formula	theory	remark	result
zirconium silicon sulfide/1L tungsten disulfide junction	r2SCAN+rVV10 with HSE06 band edges	this method failed a lab check: a barrier's change between two contacts, against spectra	Schottky barrier Φ_n 1.07 eV; Schottky barrier Φ_p 1.00 eV
cubic zinc selenide (110) with a rhombohedral titanium(III) oxide (01-12) overlayer	r2SCAN+rVV10	-	shortest nearest-neighbour distance across the interface 2.04 Å; interface dipole -0.833 eV